DFT results

rubidium lithium antimonide (RbLi2Sb) (#59) by the RPA on formation and cohesion (on r²SCAN's orbitals) => RPA formation energy -0.687 eV/atom
TeF$_6$ (R$\bar{3}$, No. 148) by the RPA on formation and cohesion (on r²SCAN's orbitals) => RPA formation energy -2.08 eV/atom, RPA cohesive energy 3.02 eV/atom
Pb2MgWO6 (Fm-3m) by the RPA on formation and cohesion (on r²SCAN's orbitals) => RPA formation energy -2.07 eV/atom, RPA cohesive energy 5.12 eV/atom
Ge2Te3 (C2) by the RPA on formation and cohesion (on r²SCAN's orbitals) => RPA formation energy -0.03 eV/atom, RPA cohesive energy 2.90 eV/atom
AlTeI (Pnnm, No. 58) by the RPA on formation and cohesion (on r²SCAN's orbitals) => RPA formation energy -0.73 eV/atom, RPA cohesive energy 2.94 eV/atom
Al2SiTe (I-42d) by the RPA on formation and cohesion (on r²SCAN's orbitals) => RPA formation energy -0.28 eV/atom, RPA cohesive energy 3.56 eV/atom
LaRu$_2$Si$_2$ (I4/mmm, No. 139) by the RPA on formation and cohesion (on r²SCAN's orbitals) => RPA formation energy -0.82 eV/atom
TiRhAs (Pnma) by the RPA on formation and cohesion (on r²SCAN's orbitals) (remark: from hcp Ti) => RPA formation energy -0.93 eV/atom